DFT results

BEEF-vdW on rev-vdW-DF2 geometries predicts that an ordered monolayer of the phosphonic acid C12H27O3P (R-PO(OH)2 → RPO3H* + ½ H2, R = dodecyl) on bare Mo(110) surface (4.77 molecules per nm², 1 per cell) (remark: this kind of calculation missed its lab check; such changes were mostly too negative) has a WF shift vs. uncoated substrate of -2.59 eV.

optB88-vdW on rev-vdW-DF2 geometries gives an ordered monolayer of the phosphonic acid C18H39O3P (R-PO(OH)2 → RPO3H* + ½ H2, R = octadecyl) on bare Cu(111) (4.55 molecules per nm², 1 per cell) (remark: this kind of calculation missed its lab check; such changes were mostly too negative; noisy by about 0.05 eV) a WF shift vs. uncoated substrate of -0.96 eV.

BEEF-vdW on rev-vdW-DF2 geometries gives an ordered monolayer of the thiol C6H6S (R-SH → RS* + H*, R = phenyl, H* on a surface anion) on bare m-HfO₂(001) surface (3.79 molecules per nm², 2 per cell) (remark: this kind of calculation missed its lab check; such changes were mostly too negative) a coating-induced vacuum level shift without band bending of -1.20 eV.

optB88-vdW on rev-vdW-DF2 geometries gives an ordered monolayer of the thiol C11H24S (R-SH → RS* + H*, R = undecyl, H* on a surface anion) on bare α-Al2O3(0001) (2.56 molecules per nm², 1 per cell) (remark: this kind of calculation missed its lab check; such changes were mostly too negative) a coating-induced vacuum level shift without band bending of 0.22 eV.

rev-vdW-DF2 predicts that an ordered monolayer of the amine C8H19N (R-NH2 → RNH2*, R = octyl) on bare W(110) surface (4.04 molecules per nm², 2 per cell) (remark: this kind of calculation missed its lab check; such changes were mostly too negative) has a WF shift vs. uncoated substrate of -2.72 eV.

optB88-vdW on rev-vdW-DF2 geometries predicts that an ordered monolayer of the thiol C12H23F3S (R-SH → RS* + H*, R = 12,12,12-trifluorododecyl, H* on a surface anion) on bare (101) surface of anatase TiO₂ (3.45 molecules per nm², 2 per cell) (remark: this kind of calculation missed its lab check; such changes were mostly too negative; protons moved, so the layer isn't quite the equation's product) has a coating-induced vacuum level shift without band bending of -0.37 eV.

rev-vdW-DF2 predicts that an ordered monolayer of the thiol C12H23F3S (R-SH → RS* + H*, R = 12,12,12-trifluorododecyl, H* on a surface anion) on bare Cu2O(111) (2.15 molecules per nm², 2 per cell) (remark: this kind of calculation missed its lab check; such changes were mostly too negative; a non-stoichiometric surface may be more stable; includes a rearrangement of the surface) has a coating-induced vacuum level shift without band bending of -0.43 eV.

optB88-vdW on rev-vdW-DF2 geometries gives an ordered monolayer of the thiol C8H18S (R-SH → RS* + ½ H2, R = octyl) on bare Ru(0001) surface (5.29 molecules per nm², 1 per cell) (remark: this kind of calculation missed its lab check; such changes were mostly too negative; noisy by about 0.05 eV) a WF shift vs. uncoated substrate of -2.42 eV.